When neutral niobium on the selenium site (site 2 of 3) in a sheet of Nb2Mo3S7Se3 (calculated in a cell of 30 atoms) is calculated with LDA (remark: doubtful), the vacuum work function is 5.91 eV. We ran PBEsol on a (1 0 0)-oriented surface of RuCu5 [C2/m, #12] (film 11.5 angstroms in thickness) and found that its vacuum work function is 4.87 eV. When the (010) surface of InGa2N2As [Imm2] (5.4 Å film) is calculated with r2SCAN (remark: doubtful), the vacuum work function is 4.06 eV. We ran PBEsol on the (110) surface of IrRh3 [Pmmm] (10.9 Å film) and found that its vacuum work function is 5.40 eV. When a (10-10)-oriented surface of Y3Pt2AuZn3 [P-62m, #189] (film 18.9 angstroms in thickness) is calculated with HSE06, the vacuum work function is 3.21 eV. When the (10-10) surface of La2Cu6P3 [P-62m] (6.2 Å film) is calculated with r2SCAN, the vacuum work function is 2.72 eV. We ran r2SCAN on the (010) surface of Mg5Rh6Te [Cmmm] (13.1 Å film) and found that its vacuum work function is 4.19 eV. We ran vdW-DF2 on a (100) surface slab of Sc5SbSe5 (thickness ≈ 12 Å, indices referred to the ordered cell) and found that its vacuum work function is 4.16 eV.